First-principles data

ZrSiO4 [I41/amd], Ce on Zr's site by DD-RSH-CAM (remark: this charge state isn't settled) => nearest-neighbour Ce–O distance, charge state +2 2.13 Å, off-center displacement of Ce (charge state +2) 0.24 Å, nearest-neighbour Ce–O distance, charge state +1 2.19 Å, off-center displacement of Ce (charge state +1) 0.09 Å, nearest-neighbour Ce–O distance, charge state 0 2.23 Å, off-center displacement of Ce (charge state 0) 0.00 Å